Calculated properties

Formula  Space group  System  Functional  Remark  Result
monoclinic HfO₂  -  (Ta_Hf + Nᵢ) complex, charge -3, spin 1/2, about C1 symmetry, nucleus: Hf with 7 O at 2.06 to 2.20 Å, 3.38 Å from the atom with the most spin  PBEsol on HSE06 geometries  hardly checked against measurements for such a metal; the isotropic part lacks core polarization  Hf-177 isotropic HFCC 11.6 MHz; ¹⁷⁷Hf anisotropic hyperfine parameter b (A∥ = a + 2b) 0.77 MHz
4H-SiC  P63mc  Ge on Si's site next to Ti on Si's site, 4H polytype, charge 0, on the Si site with 4 C at 1.89 to 1.90 Å and the Si site with 4 C at 1.88 to 1.89 Å, atom: C with 2 Si at 1.86 Å, 1 Ge at 1.95 Å and 1 Ti at 2.01 Å, 2.0 Å from the defect  HSE06 ΔSCF on r²SCAN geometries  such values missed their lab check  carbon 1s core-electron binding energy minus its value at the same site in the defect-free lattice -0.36 eV; C 1s BE shift referenced to the mean over C sites in the pristine host -0.33 eV
PtAl₂  Fm3̄m, #225  Sc diffusion via vacancies, substituting for Al, as a complex with a vacant Al site  DFT-r2SCAN  -  net atomic charge of Sc from Bader analysis, lowest-energy state 1.64 e; m_Sc, lowest-energy state 0 μB; ground-state relaxation volume 2.1 Å3; closest Sc-Pt contact in the lowest-energy structure 2.60 Å; closest Sc-Al contact in the lowest-energy structure 3.03 Å
formation of Mo(NH₂)I₃* and I* from Mo(NH₂)I₄* on the Mo/N-terminated β-Mo₂N(001) slab  -  -  r²SCAN+rVV10//rev-vdW-DF2  the same calculation in rev-vdW-DF2 missed its lab check; close to its periodic image, so may depend on the cell's size; may include the slab's own magnetism; no saddle, as the path falls straight to the products; the top lies below the separated reactants or products  top of the proposed energy profile, referenced to the adsorbed reactant -0.10 eV
bare Al(111) surface  -  band of the Al-Mo stretch of Mo bonded to four Al and four Cl (mixed with the motion of the slab's own bonds; Al-Cl stretch of Cl bonded to Al and Mo; one mode per cell) at the reacting site after the step MoCl5 → MoCl4* + Cl*, cell area 1.1 nm²  r²SCAN+rVV10  such values missed their lab check in r2SCAN+rVV10; the product may have lower forms  harmonic vibrational wavenumber ν̃ 337 cm^-1
in-plane migration of the substitutional Nb plus Al-site vacancy pair along the Σ3 (112)[11̄0] symmetric tilt boundary of IrAl with the CsCl structure  -  -  RPBE  not checked against measurements; a path might leave an antisite behind  barrier height for diffusive migration along [11̄0] 2.60 eV; lowest-direction migration energy relative to bulk -0.90 eV; migration barrier in the easiest direction minus the bulk's, plus the segregation energy -1.33 eV
a free-standing (100) film of 6 cation layers cut from polar orthorhombic (Pca21) HfO2  -  polar axis c, 1×2 cell, bare, doped with 2 Sc for Hf and 1 O vacancy per 51 Å² cell, dopants in the second cation layer  PBEsol on r²SCAN+rVV10 geometries  not checked against measurements  solution energy of Sc taking up bixbyite Sc₂O₃ and giving off monoclinic HfO₂ 0.423 eV per Sc; E_vac offset change vs. undoped film (dopant-side face − far face) -0.29 eV
interstitial O atom near the interface of an Al₂O₃ layer on Ge(001)  -  0.5 Å into the Ge from interface 2, the lower (001) face of Ge against Al2O3, bonded to 3 Ge at charge 0, bonded to 1 Al + 2 Ge at charge -2  DFT-HSE06  one site in one model; the defect moves or rebonds away from this site; its depth differs with its charge  net spin moment, q = -2 0.00 μB; O–Ge bond length, the shortest bond of the O atom, in charge state -2 1.772 Å; IAO charge of the O atom, charge state -2 -0.79 e
amorphous multicomponent oxide with In, Ga and Zn cations in a mole ratio of 2:1:2  -  O atom (neighbours Zn at 2.05 Å (which has 4 O), In at 2.08 Å (4 O), In at 2.10 Å (6 O), In at 2.17 Å (5 O); 2.25 Å from the defect) at an O vacancy (charge +2; the missing O was bonded to 1 In and 3 Zn; nearest metals Zn at 1.9 Å, Zn at 2.4 Å, Zn at 2.4 Å, In at 2.6 Å and Zn at 3.1 Å), spectral broadening 1 eV, measured ZnO peak used as the energy calibration standard  LAK with a full core hole on r²SCAN geometries  such values missed their lab check; a learned potential made the glass  O K-edge absorption threshold (taken at a cross-section of 0.25 Mb) 531.66 eV; center of gravity of the O K-edge absorption from 528 to 548 eV 538.56 eV; 1st peak energy in O K-XANES (of 3 peaks) 533.9 eV; O K-edge absorption peak energy (2nd of 3 peaks) 538.2 eV; O K-edge absorption peak energy (3rd of 3 peaks) 543.3 eV
ordered Hf₀.₅Zr₀.₅O₂  Pc, #7  (La_Hf + N_O) complex, polar orthorhombic phase, Hf and Zr in alternate (001) planes, charge +2, at a 4-fold site of O, C1 symmetry, atom: the defect's N, with 2 O, 1 Hf, 1 Zr and 1 La as neighbours  DFT-r2SCAN  -  Einstein frequency along the stiffest axis (all other atoms fixed) 786 cm^-1; Einstein wavenumber along the intermediate principal axis (all other atoms fixed) 682 cm^-1; Einstein wavenumber along the softest principal axis (all other atoms fixed) 539 cm^-1
the reaction (CH3)2NNH2* → N(CH3)2* + NH2* on Ru(0001) precovered with 2.9 tmm per nm²  -  1.02 nm² cell, tmm: trimethylenemethane  harmonic transition-state theory on r²SCAN+rVV10//rev-vdW-DF2  the same calculation in rev-vdW-DF2 missed its lab check on clean surfaces' barriers; may be too fast, as any rise to the separated fragments isn't counted  log10 of the rate constant of the forward reaction in s⁻¹ at 200 °C 6.9; log10 of the rate constant of the forward reaction in s⁻¹ at 300 °C 7.9; log10 of the rate constant of the forward reaction in s⁻¹ at 400 °C 8.6
amorphous In-Ga-Zn oxide (In:Ga:Zn = 5:1:3)  -  O atom (bonded to 3 In and 1 Zn; to 2 In and 1 Zn without the defect; 2.82 Å from the defect) at an O vacancy holding two H (charge +2; as one H on metal and a hydroxyl; the missing O was bonded to 2 In and 2 Zn; nearest metals In at 1.9 Å, Zn at 2.1 Å, Zn at 2.2 Å, In at 2.6 Å and Zn at 3.7 Å)  HSE06 on r²SCAN geometries  such values missed their lab check; a learned potential made the glass; the sign means little, as η is near 1  ¹⁷O C_Q 2.56 MHz
amorphous phase of Ta₂O₅  -  reaction Ta-O + HCl → Ta-Cl + H-O of one molecule with one Ta-O bond, one bond chosen as representative, 1.9 Å long, coordination 6 O at the attacked Ta and 2 Ta at the leaving O, angle at that O 141°  r²SCAN+rVV10  this method missed its lab check on reaction energies; a learned potential made the glass; other bonds change too; the search is unsure in glasses with a metal; the molecule splits at another bond first; the attacked bond doesn't fully break  ΔG_rxn (25 °C, each gas at 1 bar) 1.62 eV; ΔG_rxn (400 °C, each gas at 1 bar) 2.24 eV; ΔG_rxn (900 °C, each gas at 1 bar) 3.05 eV
zinc blende Si₀.₅Ge₀.₅  -  Cd_Si defect, an ordered alloy, charge 0, spin 1, about C3v symmetry, nucleus: Ge with 4 Si at 2.40 to 2.41 Å, 3.81 Å from the atom with the most spin, mean of 6 alike  DFT-HSE06  the ground state is unsure; probably depends on the cell's size; the isotropic part lacks core polarization  isotropic component of the germanium-73 hyperfine tensor -2.45 MHz; ⁷³Ge dipolar hyperfine constant T (A∥ = a_iso + 2T) -1.09 MHz
bixbyite In₂O₃  Ia3̄, #206  S_O defect, charge 0, C1 symmetry, local vibrational mode: the only one, mainly a stretch of In-S, in a phonon gap  PBEsol at r²SCAN's lattice  its lab check passed, but had no case like this; may lie within the host's longitudinal optical band  ω_harm 266 cm^-1
anatase TiO₂  -  Gd_Ti defect  r²SCAN with HSE06 band edges  the host's gap is unsure; the carriers probably lie mostly on the host's atoms; this method missed its lab check; 4f levels left out  (+2/+1) CTL above the VBM 0.67 eV; (+2/+1) CTL below the CBM 2.96 eV; (+1/-1) CTL above the VBM 0.93 eV; (+1/-1) CTL below the CBM 2.71 eV
Ir(cyclo[C(CH2)CHCHCHCH])(cod) adsorbed on Ir(100)  -  cod: 1,5-cyclooctadiene  rev-vdW-DF2  an adsorbate's ring lies on the surface, and has nearly left its metal  shortest Ir(adsorbate)–Ir(surface) bond length 2.65 Å; minimum adsorbate–surface C–Ir distance 2.12 Å; minimum adsorbate–surface H–Ir distance 1.91 Å; longest intra-adsorbate Ir-C bond length 2.21 Å; longest intra-adsorbate C-C bond length 1.54 Å; C–H bond length in the adsorbate 1.20 Å
bare Si(111), with adatoms and rest atoms (2×2)  -  surface Si atom (bonded to 3 Si, and to Cl of the adsorbate; 1.3 Å below the adsorbate-free surface's top heavy atom) beside reacted AlMe2Cl (split into CH3AlCl (on Si) and CH3 (on Si)), coverage 0.65 per nm²  r²SCAN on r²SCAN+rVV10 geometries  the real surface's full reconstruction is left out; other products may be lower  net Bader charge of the silicon atom in the ground state 0.20 e; q_Bader(Si) with the core hole (hole charge included) -0.70 e
M-phase (P21/c) HfO₂ (001) film with 6 layers of metal ions and vacuum on both sides  -  2×1 cell, bare, 2 Sm_Hf + 1 V_O per 53 Å² cell, dopants in the second cation layer  r²SCAN+rVV10  this method missed its lab check; includes a move of the O vacancy to the surface; the doped film is only metastable with the dopants in the middle  ΔE_seg from the slab center, negative if favorable -0.392 eV per Sm
wz-GaN:Be,Zr with 8.33% Be and 8.33% Zr as percentages of all cation sites  -  no applied stress, one quasirandom Ga₄₀Be₄Zr₄N₄₈ supercell, single-domain homogeneous reversal by way of the h-BN-type structure  DFT (LDA)  the same calculation in r2SCAN+rVV10 missed its lab check; real films switch at far lower fields  intrinsic coercive field from the maximum slope of the switching path, forward 29.2 MV/cm; theoretical intrinsic coercivity from the steepest slope of the polarization-reversal path, backward 30.2 MV/cm
Y- and Ta-codoped o-HfO₂ (Pca2₁), Y at 6.25% and Ta at 6.25% of the cation sublattice  -  (001) film, εxx = εyy = +2%, single SQS cell (Hf₂₈Y₂Ta₂O₆₄), lowest unconstrained switching pathway found, 32 f.u. switched  DFT-PBEsol  not checked against measurements; the path passes a structure below both polar states; its saddle is one of uniform reversal  transition-state energy for polarization switching, relative to the initial polar state 10.5 meV per formula unit
reaction Ti(cyclo[CCHCHCHCHCH])* → Ti* + cyclo[CCHCHCHCHCH]* on Si/Ti-terminated C54-TiSi2(131) (axes a < b < c)  -  -  rev-vdW-DF2  -  breaking Ti-C bond distance at the TS 2.29 Å; imaginary frequency of the transition state (magnitude, rigid slab) 99 cm^-1; net adsorbate charge at the transition state from Bader analysis -0.48 e; ZPE correction to Ea,fwd -0.04 eV
amorphous In-Ga-Zn oxide (In:Ga:Zn = 2:1:3)  -  O atom (bonded to 2 In and 2 Zn; 3.94 Å from the defect) at an O vacancy holding two H (charge +2; as one H on metal and a hydroxyl; the missing O was bonded to 4 In; nearest metals In at 2.2 Å, In at 2.2 Å, In at 2.5 Å, Zn at 3.0 Å and In at 3.1 Å)  LAK on r²SCAN geometries  such values missed their lab check; a learned potential made the glass; includes a lasting rearrangement of the glass  ¹⁷O C_Q 1.82 MHz
zirconium interfacial diffusion at the coincidence-lattice interface of Ir(111) against O-terminated SiO₂ α-quartz (0001)  -  13:4 heterointerface supercell, azimuthal angle 13.9°, misfit strain of -0.4% and -0.4% accommodated in SiO₂  RPBE  the same calculation in r2SCAN missed its lab check; an idealized interface  energy of Zr in the substitutional position above its ground-state configuration there 0.08 eV; energy of the Zr–vacancy complex on Ir sites above the most stable Zr configuration there 0.00 eV